Simulation summary

| compound | symmetry | theory | remark | result |
|---|---|---|---|---|
| trigonal SmK₃Sb₂O₆ | P-3m1 | r²SCAN | 4f moments left out | magnetic moment 0.0 μB/atom |
| rhombohedral La₂TeI₂ | R-3m | r2SCAN+D4 | - | volume 39 Å³/atom |